orthorhombic NbTaLi2O6 (space group No. 38); GGA-PBE; direction-averaged hole mass mh (harmonic mean): 3.288 m0; polycrystalline shear modulus in the Voigt-Reuss-Hill approximation: 20.88 GPa; E_VRH: 56.92 GPa; Poisson's ratio νH in the Hill approximation: 0.363; longitudinal acoustic velocity (polycrystalline average): 4.679 km s⁻¹
monoclinic GaInP2 (space group No. 8); r2SCAN meta-GGA; direction-averaged hole mass mh (harmonic mean): 0.209 m0
monoclinic InAl2Sc3N6 (space group No. 8); mBJ; direction-averaged hole mass mh (harmonic mean): 0.788 m0
orthorhombic Cd2Be2Se3Te (space group No. 25); PBE+U (remark: doubtful); direction-averaged hole mass mh (harmonic mean): 0.516 m0